Computed values

amorphous HfSiAlON (19.4 at.% Hf, 11.9 at.% Si, 4.7 at.% Al, 53.2 at.% O and 10.9 at.% N) | r2SCAN with HSE06's shift (remark: a learned potential made the glass) | theoretical Tauc gap energy E_T 4.47 eV | n(633 nm) 1.968
amorphous aluminum phosphorus sodium oxide (P/(Al+P+Na) = 0.25, Na/(Al+P+Na) = 0.13) | r2SCAN with HSE06's shift (remark: a learned potential made the glass) | theoretical Tauc gap energy E_T 6.25 eV | n(633 nm) 1.563
amorphous Te-S-Sb (20 at.% S and 15 at.% Sb, balance Te) | r2SCAN+rVV10 (remark: a learned potential made the glass) | ρ 5.333 g cm⁻³ | Young's modulus 19.0 GPa | mean coordination number ⟨r⟩ 2.39 | mean bond distance 2.734 Å | formation energy 0.0252 eV per atom
amorphous titanium lanthanum oxide (La/(Ti+La) = 0.47) | r2SCAN+rVV10 (remark: a learned potential made the glass) | ρ 5.201 g cm⁻³ | Young's modulus 89.3 GPa | mean cation coordination number 6.40 | mean bond distance 2.254 Å | formation energy -3.59 eV per atom
amorphous gallium zirconium oxide (Ga0.85Zr0.15O1.575) | r2SCAN with HSE06's shift (remark: a learned potential made the glass) | theoretical Tauc gap energy E_T 3.88 eV | n(633 nm) 1.912
amorphous aluminum titanium boron silicon oxide (Ti/(Al+Ti+B+Si) = 0.21, B/(Al+Ti+B+Si) = 0.2, Si/(Al+Ti+B+Si) = 0.18) | r2SCAN with HSE06's shift (remark: a learned potential made the glass) | theoretical Tauc gap energy E_T 4.58 eV | n(633 nm) 1.727
amorphous hafnium niobium tantalum oxide (Nb/(Hf+Nb+Ta) = 0.3, Ta/(Hf+Nb+Ta) = 0.15) | r²SCAN (remark: a learned potential made the glass) | static dielectric constant ε_0 17.9
amorphous hafnium lanthanum oxide (Hf0.91La0.09O1.955) | r2SCAN+rVV10 (remark: a learned potential made the glass) | ρ 9.169 g cm⁻³ | Young's modulus 146 GPa | mean cation coordination number 6.53 | mean bond distance 2.150 Å | formation energy -3.75 eV per atom
amorphous Zr49Sr30Y15Al6 oxide | r²SCAN (remark: a learned potential made the glass) | static dielectric constant ε_0 18.1
amorphous Se-As-Ge (33 at.% As and 6 at.% Ge, balance Se) | r²SCAN (remark: a learned potential made the glass) | static dielectric constant ε_0 10.4
amorphous Te-Se-Ge (20 at.% Se and 5 at.% Ge, balance Te) | r2SCAN with HSE06's shift (remark: a learned potential made the glass) | n(1550 nm) 4.488
amorphous Se-Ge-As-Sb (23 at.% Ge, 18 at.% As and 18 at.% Sb, balance Se) | r2SCAN with HSE06's shift (remark: a learned potential made the glass) | n(1550 nm) 3.624